Simulation summary

formula & symmetry & case & functional & result \\
\hline
MgTe & Fm-3m & (100) surface & r2SCAN+rVV10 & specific surface energy 0.4 J m⁻² \\
Ni3 P4 W1 & #187 & - & r2SCAN+rVV10 & formation enthalpy -0.3 eV per atom \\
Fe3 Se5 Ta1 & #2 & - & r2SCAN+rVV10 & largest site-resolved magnetic moment 3.11 Bohr magnetons; magnetic polarization J 0.00 T; Fermi-level spin polarization magnitude 0.00 %; energy advantage of parallel spin alignment over the best alternative arrangement -176 meV per magnetic atom \\
TiW2Co & Fm-3m & - & PBEsol & calculated band gap 0.0 eV \\